Q: What does DFT-HSE06 give for Sc4ZnC2Pb (P-6m2)?
A: The cell volume per atom is 18.2 Å3/atom.

Q: What does rev-vdW-DF2 give for orthorhombic lanthanum selenide (LaSe₅) (Cmcm)?
A: The DOS within ~0.4 eV of E_F is 0.446 states/eV per atom.